Simulation summary

| crystal | case | theory | remark | result |
|---|---|---|---|---|
| SiH overlayer on Ir(111) | lateral cell area: 1.03 nm² | optB88-vdW//rev-vdW-DF2 | - | mean formation energy per adsorbate (12.6 per nm², against SiH4(g) and H2(g)) -1.18 eV; mean formation energy per adsorbate (15.5 per nm², against SiH4(g) and H2(g)) -0.60 eV |
| an adlayer of Me-amd on Co/Si-terminated CoSi(100) | 1.17 nm² cell, Me-amd: N,N'-dimethylacetamidinate | RPBE//rev-vdW-DF2 | not checked against measurements | mean formation energy per adsorbate (0.9 per nm², against CH4(g), NH3(g) and H2(g)) 4.35 eV; mean formation energy per adsorbate (1.7 per nm², against CH4(g), NH3(g) and H2(g)) 4.48 eV; mean formation energy per adsorbate (2.6 per nm², against CH4(g), NH3(g) and H2(g)) 4.61 eV; mean formation energy per adsorbate (3.4 per nm², against CH4(g), NH3(g) and H2(g)) 5.28 eV |
| adsorbed H atoms on γ-TiAl(110) with Al termination | lateral cell area: 1.37 nm² | r²SCAN+rVV10//rev-vdW-DF2 | not checked against measurements; the slab's lower magnetic state isn't used | mean formation energy per adsorbate (0.7 per nm², against H2(g)) -0.64 eV; mean formation energy per adsorbate (2.2 per nm², against H2(g)) -0.65 eV; mean formation energy per adsorbate (4.4 per nm², against H2(g)) -0.63 eV; mean formation energy per adsorbate (6.6 per nm², against H2(g)) -0.57 eV; mean formation energy per adsorbate (8.8 per nm², against H2(g)) -0.51 eV; mean formation energy per adsorbate (11.0 per nm², against H2(g)) -0.44 eV |
| CH2CHCH2 overlayer on Mo(321) | lateral cell area: 1.11 nm² | rev-vdW-DF2 | a forced packing, past saturation | mean formation energy per adsorbate (8.1 per nm², against CH4(g) and H2(g)) 2.85 eV |
| an adlayer of atomic C on Si-terminated hexagonal MoSi2(10-11) | 1.07 nm² cell | r²SCAN+rVV10//rev-vdW-DF2 | not checked against measurements; the surface itself rearranges; lies above a mixture of thinner and denser layers in rev-vdW-DF2 | mean formation energy per adsorbate (9.4 per nm², against CH4(g) and H2(g)) 2.35 eV |
| CH/IrSi(011), Si-terminated (axes b < a < c) | lateral cell area: 1.57 nm² | rev-vdW-DF2 | not checked against measurements | mean formation energy per adsorbate (0.6 per nm², against CH4(g) and H2(g)) 1.84 eV |
| H adatom overlayer on Al-terminated CuAl2(001) (θ phase) | lateral cell area: 1.46 nm² | rev-vdW-DF2 | not checked against measurements; the surface itself rearranges | mean formation energy per adsorbate (13.7 per nm², against H2(g)) -0.08 eV; mean formation energy per adsorbate (16.4 per nm², against H2(g)) -0.07 eV; mean formation energy per adsorbate (24.0 per nm², against H2(g)) -0.03 eV |
| an adlayer of Cp on Si-terminated NiSi2(111) | 1.54 nm² cell | rev-vdW-DF2 | not checked against measurements; a forced packing, past saturation | mean formation energy per adsorbate (5.9 per nm², against CH4(g) and H2(g)) 6.26 eV |